| crystal | system | functional | remark | result |
|---|---|---|---|---|
| Be–Ni pair (neutral atoms, isolated) | lowest electronic state found, relative to the separate atoms | scalar-relativistic MP2 | not checked against measurements; far from CCSD(T), as second order isn't enough | interaction potential at an internuclear distance of 1 Å 12.74 eV; interaction potential at an internuclear distance of 1.1 Å 6.411 eV; interaction potential at an internuclear distance of 1.2 Å 2.416 eV; interaction potential at an internuclear distance of 1.3 Å -0.192 eV; interaction potential at an internuclear distance of 1.4 Å -1.898 eV; interaction potential at an internuclear distance of 1.5 Å -2.973 eV |
| Na–In pair (neutral atoms, isolated) | lowest electronic state found, relative to the separate atoms | scalar-relativistic CCSD(T) | not checked against measurements | interaction potential at an internuclear distance of 1.1 Å 61.80 eV; interaction potential at an internuclear distance of 1.2 Å 39.90 eV; interaction potential at an internuclear distance of 1.3 Å 26.34 eV; interaction potential at an internuclear distance of 1.4 Å 17.82 eV; interaction potential at an internuclear distance of 1.5 Å 12.34 eV; interaction potential at an internuclear distance of 1.6 Å 8.709 eV |
| Ne–Ru pair (neutral atoms, isolated) | lowest electronic state found, relative to the separate atoms | scalar-relativistic LDA | not checked against measurements | interaction potential at an internuclear distance of 0.2 Å 8268.0 eV; interaction potential at an internuclear distance of 0.25 Å 5110.0 eV; interaction potential at an internuclear distance of 0.3 Å 3323.2 eV; interaction potential at an internuclear distance of 0.35 Å 2271.7 eV; interaction potential at an internuclear distance of 0.4 Å 1620.7 eV; interaction potential at an internuclear distance of 0.45 Å 1187.6 eV |
| Mg–K pair (neutral atoms, isolated) | lowest electronic state found, relative to the separate atoms | scalar-relativistic MP2 | not checked against measurements | interaction potential at an internuclear distance of 0.4 Å 1096.3 eV; interaction potential at an internuclear distance of 0.45 Å 802.0 eV; interaction potential at an internuclear distance of 0.5 Å 591.0 eV; interaction potential at an internuclear distance of 0.6 Å 341.3 eV; interaction potential at an internuclear distance of 0.7 Å 213.7 eV; interaction potential at an internuclear distance of 0.8 Å 143.8 eV |